First-principles data

When O_i in an m-ZrO2(010) stack between TiN(001) electrodes with 5.5 O/nm² in excess (within the electrode, d = 2.4 Å from interface 1, 9.2×10¹³ cm^-2) is calculated with DFT-PBEsol (remark: one site in one model; the defect moves or rebonds away from this site), the Bader partial charge of O is -1.33 e.

When O adatom on freestanding monolayer 1T-SnSe2 is calculated with hybrid DFT (HSE06) (remark: the same atoms are lower as another defect; such sites, shapes and spins missed their lab check), the Q_B(O) at q = +1 is -1.06 e, the μ_spin, net, at charge 0 is 0.0 Bohr magnetons, the separation between the O atom and its closest neighbour, Se, for q = 0 is 1.73 Å, the elevation of the oxygen atom above the sheet's outer plane of atoms with charge 0 is 0.20 Å and the Q_B(O) at q = 0 is -1.11 e.

When O_N in a stack of (001)-oriented m-HfO2 between (001)-oriented TaN electrodes (outermost electrode layer at interface 1, site coordinated by 5 Ta, 7.5×10¹³ cm⁻²) is calculated with LAK (remark: one site in one model; unstable Bader basins), the Bader partial charge of O is -1.41 e.